Calculated properties

| compound | case | method | remark | result |
|---|---|---|---|---|
| Si(ads) on the (Al,Ni)-terminated (110) face of NiAl | Si coverage 1.4 atoms/nm², lowest-energy site | r2SCAN+rVV10 on rescaled rev-vdW-DF2 geometries | the same calculation in rev-vdW-DF2 missed its lab check on pure metals | adsorption energy (Si taken from solid Si, negative if exothermic) 0.31 eV |
| BH3/Si(111):H, with each top-layer Si bonded to a single H | molecular adsorption, coverage 0.87 nm⁻² | RPBE-D3//r2SCAN+rVV10 | not checked against measurements | adsorption energy relative to ½ B2H6 0.25 eV |
| Al(CH3)3 on Cl-capped Ge(111) (one Cl per top Ge) | molecular adsorption, coverage 0.80 nm⁻² | HSE06-D3//r2SCAN+rVV10 | not checked against measurements | adsorption energy with respect to half a free trimethylaluminum dimer 0.12 eV |
| one Cl2 molecule on free-standing monolayer h-BN with a triangular nine-atom hole (six B and three N) whose 9 rim atoms each carry one H | - | r2SCAN+rVV10 | r2SCAN+rVV10 missed its lab check on the few such cases measured; the gas may also react with the sheet | E_ads (physisorption, negative = bound) -0.380 eV |
| atomic B on the Si-terminated C54-TiSi2(111) surface | axes a < b < c, 1.5 B atoms/nm², most stable site | RPBE on rescaled rev-vdW-DF2 geometries | the same calculation in rev-vdW-DF2 missed its lab check on pure metals; the clean surface is partly reconstructed | Ead of B with μ_B = E(BH3) − (3/2) E(H2) (gas-phase molecules, negative if exothermic) -0.49 eV |
| AlMe2Cl adsorbed on fluorinated bixbyite Y2O3(111), with 3.1 bridging F per nm² | molecular adsorption, coverage 0.52 nm⁻² | rev-vdW-DF2//r2SCAN+rVV10 | not checked against measurements | adsorption energy referenced to half a gas-phase [AlMe2Cl]2 molecule -2.00 eV |
| atomic O on the Al-terminated γ-TiAl(110) surface | indices of the four-atom cell, 1.5 O atoms/nm², most stable site | r2SCAN+rVV10 on rescaled rev-vdW-DF2 geometries | the same calculation in rev-vdW-DF2 missed its lab check on pure metals; the slab may have a lower magnetic state | adsorption energy of O relative to H2O(g) − H2(g) (negative = exothermic) -2.06 eV |
| AlMe3 adsorbed on α-cristobalite SiO2(101) with 4.9 OCH3 per nm² | molecular adsorption, coverage 0.61 nm⁻² | ωB97M-V//r2SCAN+rVV10 | not checked against measurements; at best metastable, as a reacted form is lower in r2SCAN+rVV10 | adsorption energy with respect to half a free trimethylaluminum dimer -0.60 eV |
| atomic N on the Rh(100) surface | 1.7 N atoms/nm², most stable site | rev-vdW-DF2 | this method missed its lab check on pure metals | Ead of N with μ_N = E(NH3) − (3/2) E(H2) (gas-phase molecules, negative if exothermic) 0.25 eV |
| AlCl3 adsorbed on bare zinc-blende ZnS(110) | coverage 0.82 per nm², intact | RPBE-D3//r2SCAN+rVV10 | the same calculation in r2SCAN+rVV10 missed its lab check | adsorption energy relative to ½ Al2Cl6 -1.17 eV |
| InP (001) (clean, 2x4 mixed-dimer reconstruction) | reaction P2(g) → P2* (adsorption of a growth species), 2.77 nm² supercell | rev-vdW-DF2//r2SCAN+rVV10 | not checked against measurements; a bond of the slab itself opens | reaction energy for adsorption (negative if exothermic) -2.11 eV |
| AlMe2Cl adsorbed on Si0.5Ge0.5(100), with OH on each dimer's Si and H on its Ge, on alternate sides of the row | molecular adsorption, coverage 0.82 nm⁻² | rev-vdW-DF2//r2SCAN+rVV10 | not checked against measurements; one random arrangement of the alloy | adsorption energy referenced to half a gas-phase [AlMe2Cl]2 molecule -0.79 eV |